Calculations on TlIn$_3$S$_3$ [Pnnm] with r²SCAN yield a shear elastic modulus of 18 GPa and an E of 45 GPa.
With r²SCAN, we obtain for ZrNb3O [P4/nmm] a shear elastic modulus of 42 GPa and an E of 117 GPa.
With r²SCAN, we obtain for CaY4ReIr2AlH24 [R3m] a shear elastic modulus of 32 GPa and an E of 82 GPa.
With r²SCAN, we obtain for Y$_2$GaAl$_5$ [Amm2] a shear elastic modulus of 44 GPa and an E of 111 GPa.
Calculations on Sr$_4$Sb$_2$Se [I$\bar{4}$2d] with r²SCAN+rVV10 yield a shear elastic modulus of 22 GPa and an E of 54 GPa.
With PBEsol, we obtain for Mo$_4$N$_2$H [R3m] a shear elastic modulus of 140 GPa and an E of 368 GPa.
With r²SCAN+rVV10, we obtain for K2BeSe2 [Ibam] a shear elastic modulus of 14 GPa and an E of 36 GPa.
Calculations on TaCrB$_2$ [Amm2] with r²SCAN yield a shear elastic modulus of 206 GPa and an E of 502 GPa.
Calculations on LiAlGeSi$_6$As$_2$ [P3m1] with r²SCAN yield a shear elastic modulus of 39 GPa and an E of 97 GPa.
With r²SCAN, we obtain for TiW$_3$C$_3$ [Pm$\bar{3}$m] a shear elastic modulus of 228 GPa and an E of 559 GPa.
With r²SCAN, we obtain for NbGeAs [P4/nmm] a shear elastic modulus of 92 GPa and an E of 229 GPa.
With r²SCAN, we obtain for RhIr$_2$Sn$_3$ [P6$_3$/mmc] a shear elastic modulus of 57 GPa and an E of 154 GPa.
With r²SCAN, we obtain for Mg$_3$AlO$_2$ [P6$_3$/mmc] a shear elastic modulus of 81 GPa and an E of 195 GPa.
Calculations on Zn6GeO8 [P-42m] with r²SCAN yield a shear elastic modulus of 38 GPa and an E of 104 GPa.
Calculations on Li2DyRhPt2 [P-3m1] with PBEsol yield a shear elastic modulus of 32 GPa and an E of 87 GPa.
With r²SCAN+rVV10, we obtain for RaPo [Fm-3m] a shear elastic modulus of 15 GPa and an E of 39 GPa.
With r²SCAN, we obtain for Zn$_3$BeS$_4$ [R3m] a shear elastic modulus of 40 GPa and an E of 102 GPa.
Calculations on CaTe$_2$ [Pnnm] with r²SCAN yield a shear elastic modulus of 6 GPa and an E of 18 GPa.
With r²SCAN+rVV10, we obtain for Mg2In4Se3S5 [Cm] a shear elastic modulus of 26 GPa and an E of 70 GPa.
With r²SCAN+rVV10, we obtain for TlAgBi$_2$Te$_4$ [R$\bar{3}$m] a shear elastic modulus of 15.2 GPa and an E of 40.8 GPa.
With r²SCAN+rVV10, we obtain for Hf$_2$Nb$_2$Te [P4/nmm] a shear elastic modulus of 39 GPa and an E of 97 GPa.
Calculations on Ca$_6$FeN$_5$ [C2] with r²SCAN yield a shear elastic modulus of 35 GPa and an E of 90 GPa.
With r²SCAN, we obtain for Ti₂CuB₃ [No. 63] a shear elastic modulus of 187.2 GPa and an E of 438 GPa.
Calculations on PrCu₂Al₃ [No. 191] with PBEsol yield a shear elastic modulus of 66 GPa and an E of 164 GPa.
With r²SCAN, we obtain for SiSe$_2$ [I$\bar{4}$2d] a shear elastic modulus of 17 GPa and an E of 42 GPa.
With r²SCAN, we obtain for Au3InO6 [R-3] a shear elastic modulus of 57 GPa and an E of 153 GPa.
Calculations on NiTcO$_3$ [R$\bar{3}$] with r²SCAN+U yield a shear elastic modulus of 60 GPa and an E of 163 GPa.
Calculations on NdOCl [P4/nmm] with r²SCAN+rVV10 yield a shear elastic modulus of 43 GPa and an E of 111 GPa.
With r²SCAN, we obtain for Ti$_2$Be$_3$Ge [P6$_3$/mmc] a shear elastic modulus of 94 GPa and an E of 229 GPa.
With r²SCAN, we obtain for half-Heusler VCoSn [F$\bar{4}$3m] a shear elastic modulus of 63 GPa and an E of 169 GPa.
Calculations on ZnPdO$_3$ [C2/m] with r²SCAN+rVV10 yield a shear elastic modulus of 51 GPa and an E of 138 GPa.
With PBEsol, we obtain for Pr$_8$YGa [P4/mmm] a shear elastic modulus of 19 GPa and an E of 50 GPa.